Calculated properties

Task: estimate the one-shot HSE06 on r2SCAN+rVV10 orbitals and geometries result for a vacuum-separated Hf0.5Zr0.5O2 (001) slab containing 6 cation planes and constructed from the non-centrosymmetric orthorhombic structure (space group Pca2_1) (polar axis c, Hf and Zr in alternate planes, 1×2 cell, with 2 × (OH⁻ added on the positive face and H⁺ added on the negative face), doped with 2 Nd for Hf and 1 O vacancy per 53 Å² cell, dopants in the outermost cation layer at the polarization's negative face) (remark: the same calculation in r2SCAN+rVV10 missed its lab check; the doped film is only metastable with the dopants in the middle; includes a rearrangement of a face with the dopants in the middle).
Answer: E_seg (vs. film center, < 0 favorable) -0.511 eV per Nd